ωB97M-V//ωB97X-D3(BJ) predicts that the gas-phase dissociation YMeCl2⁻ → YCl2 + CH3⁻ (remark: not checked against measurements) has a dissociation energy (T = 0 K) of 4.05 eV. r2SCAN + Boltzmann transport with a constant mean free path gives Ga<sub>8</sub>Rh<sub>3</sub>Y<sub>3</sub> (Immm) (crystal structure from r²SCAN, cell edges a, b, c in order of increasing length) (remark: this method missed its lab check; the mean Hall coefficient's sign depends on the scattering that is assumed; the bands' parts of the mean Hall coefficient nearly cancel, so unequal scattering could change even its sign) a normal Hall coefficient at 295 K (low field along a, negative for n-type conduction) of -3.32 ×10⁻¹⁰ m³/C, an ordinary R<sub>H</sub> at 295 K (H ∥ b, low-field limit, negative if electron-like) of 3.04 ×10⁻¹⁰ m³/C, a low-field ordinary Hall coeff. (295 K, B ∥ c, n-type negative) of 2.52 ×10⁻¹⁰ m³/C and a 295 K ordinary Hall coeff. (low field, avg. over directions, − for electrons, + for holes) of 0.748 ×10⁻¹⁰ m³/C. rev-vdW-DF2 predicts that the band of the bend of NH bonded to two Si (3 modes per cell) at the reacting site before the step N-H* + Hf(OMe)4 → N-Hf(OMe)3* + MeOH on (0001)-oriented β-Si<sub>3</sub>N<sub>4</sub> with 6.0 NH<sub>2</sub> and 6.0 NH surface species per nm² (cell covering 1.5 square nanometres) (remark: such values missed their lab check in r2SCAN+rVV10) has an intensity-weighted average harmonic wavenumber of 1190 cm^-1. scalar-relativistic Hartree-Fock predicts that the isolated neutral Ti–Cr diatomic system (pair energy minus the sum of the isolated-atom energies, lowest state found) (remark: not checked against measurements) has an interaction energy at a separation of 1.8 Å of 4.380 eV.